crystal  case  functional  remark  Al-Cl distance at the transition state (a bond that the reaction forms) [Å]  Cl-Cl distance at the transition state (a bond that the reaction breaks) [Å]
bare AlN(10-10)  etch step *AlCl + Cl2(g) → *AlCl-Cl + Cl (on 1 Al), where Cl is shared with Al (Cl2 splitting its Cl-Cl bond; once the site has reacted with 1 Cl2), 0.93 nm² cell  r²SCAN+rVV10  the saddle covers only a later part of the step  2.87  4.16